Calculated properties

SrMgGaGe2 (space group I-4m2) was studied in HSE06, where its incompressibility equals 51 GPa.

BaAg2GaGe (barium silver gallium germanide) (space group I-4m2) was studied in PET-MAD-S 1.6 (machine-learned potential), where its incompressibility equals 52 GPa.

CrAs2 (chromium arsenide) (space group P-6m2) was studied in GGA-PBEsol, where its incompressibility equals 111 GPa.

TaCuGa2 (space group P4/mmm) was studied in GGA-PBEsol, where its incompressibility equals 161 GPa.

Within PET-OMAD-S (machine-learned potential), AlTaGe (aluminum tantalum germanide) (space group P4/nmm) is found to have an incompressibility of 127 GPa.

Within GGA-PBEsol, BaPbSO6 (space group P312) is found to have an incompressibility of 95 GPa.

HfNbN2 (space group Pmma) was studied in PET-OMat-S (machine-learned potential), where its incompressibility equals 281 GPa.

Within PET-OMAD-S (machine-learned potential), Sr2ScAlO6 (space group Fm-3m) is found to have an incompressibility of 146 GPa.